First-principles data

* YNi2GeSi (I4mm, #107): r2SCAN formation energy -0.80 eV atom⁻¹